DFT results

When the etch step (*GeH)(*Si)2SiH + H2O(g) → (*Si)2SiH(OH) + *GeH2 (H2O breaking the Si-Ge dimer bond) on (100) surface of Si0.5Ge0.5 in the 2×1 reconstruction with one H at each end of every dimer (central Si, starting bonds to H/Si/Si/Ge = 1.49/2.35/2.36/2.46 Å, dissociation of the 2.46 Å bond, 1.22 nm² per cell) is calculated with HSE06-D3(BJ)//r2SCAN+rVV10 (remark: its k-points omit Γ, so the gap may be too wide; one random arrangement of the alloy), the theoretical gap of the thin slab with its surface states (before the step) is 2.07 eV, the highest occupied level of the slab (before the step, relative to vacuum) is -5.26 eV, the lowest unoccupied level of the slab (before the step, relative to vacuum) is -3.19 eV, the theoretical gap of the thin slab with its surface states (at the transition state) is 2.00 eV and the theoretical gap of the thin slab with its surface states (with the products adsorbed) is 2.11 eV.

We ran HSE06 ΔSCF on r2SCAN+rVV10 geometries on a surface O atom (bonded to 2 Zr, and to Si of the adsorbate; 0.1 Å above the adsorbate-free surface's top heavy atom) beside reacted SiH2Cl2 (split into ClH2Si (on O and Zr) and Cl (on Zr)) on bare monoclinic ZrO2(-111) (coverage 0.75 per nm²) (remark: its lab check passed, but had no case like this; other products may be lower) and found that its core-level O 1s binding energy (from the vacuum level of the adsorbate-free surface, calibrated to one measured line) is 536.42 eV and its core-level O 1s binding-energy shift (relative to the substrate's own line) is 1.24 eV.